Calculated properties

CoAg2SnTe4 [I-42m, no. 121] was studied in HSE (remark: not the ground state), where its largest spin moment on one atom equals 2.532 μB.